Task: estimate the PBEsol+SOC result for PrSCl (space group P4/nmm) (under +3.6% shear between [110] and [001]).
Answer: net spin moment 0.7 μB per atom

Q: What does HSE06 hybrid DFT give for CuBSSe (space group Cc) (at 4 GPa)?
A: The calculated bandgap energy is 2.3 eV.

Q: What does SOGGA give for HfNbCSn (space group P-3m1)?
A: The average volume per atom is 16 Å³/atom.

Task: estimate the PET-OMAD-S (machine-learned potential) result for In4Se3 (space group R-3m).
Answer: E_f -0.4 eV per atom

Task: estimate the DFT (PBEsol) result for Zr4Ir4Si3Ge (space group Pm) (-4.5% uniaxial strain along [100], other dimensions held).
Answer: density of states N(E) averaged over approximately EF ± 0.4 eV 0.531 states/eV per atom, strain-induced change in total energy 36.88 meV atom⁻¹ and longitudinal stress in uniaxial tension (+) or compression (−) -17.21 GPa

Q: What does SevenNet-l3i5 (machine-learned potential) give for Na3SbF6 (space group R3)?
A: The Voigt–Reuss–Hill shear modulus is 13.98 GPa, the modulus of elasticity (Hill average) is 36.52 GPa, the c11 is 58.13 GPa, the c12 is 29.50 GPa, the c13 is 21.18 GPa and the c33 is 35.74 GPa.

Task: estimate the DFT (PBEsol) result for Ru3CuZn4 (space group Cmcm).
Answer: density of states N(E) averaged over approximately EF ± 0.4 eV 0.980 states/eV per atom

Q: What does DFT (PBEsol) give for MgVN2 (space group R-3m) (spin polarisation off)?
A: The average volume per atom is 9 Å³/atom.